DFT results

BaY15Pt16P16 (Fmm2), temperature: 1200 | PET-MAD, by classical dynamics at 300 K | linear thermal expansion at 300 K in dynamics under a universal potential: 12.3 10⁻⁶/K
Ce3O2Se3 (I4/mmm), temperature: 1200 | PET-OMat, by classical dynamics at 300 K | linear thermal expansion at 300 K in dynamics under a universal potential: 15.9 10⁻⁶/K
δ-FeAl3Si2 (Pbcn), temperature: 1600 | PET-MAD, by classical dynamics at 300 K | linear thermal expansion at 300 K in dynamics under a universal potential: 12.5 10⁻⁶/K
Ta5Ga3 (I4/mcm), temperature: 1600 | PET-MAD, by classical dynamics at 300 K | linear thermal expansion at 300 K in dynamics under a universal potential: 7.7 10⁻⁶/K
NaAu3Ge (Pa-3), temperature: 1200 | PET-MAD, by classical dynamics at 300 K | linear thermal expansion at 300 K in dynamics under a universal potential: 23.1 10⁻⁶/K
Hf2Zr2O (P4/mmm), temperature: 1200 | PET-MAD, by classical dynamics at 300 K | linear thermal expansion at 300 K in dynamics under a universal potential: 7.5 10⁻⁶/K